DFT results

crystal, symmetry, case, theory, result, experiment
GaAlN2 (11-20) surface, "P3m1, No. 156", d_slab = 6.3 Å, DFT (LDA), E_vac − E_VBM 6.14 eV, -
CrMoCN, "Pmm2, No. 25", -, DFT-PBE, density of states within about 0.4 eV of the Fermi energy 0.450 states/eV per atom, -
zinc germanium arsenide (11-20) surface, "R3m, No. 160", d_slab = 4.0 Å, DFT-r2SCAN, EA 4.36 eV, "ZnGeAs2 (chalcopyrite, I-42d): electron affinity 4.2 eV"
HfZrNbN3 (010) surface, "Imm2, No. 44", d_slab = 9.0 Å, DFT-PBE, E_surf 1.41 J m⁻², -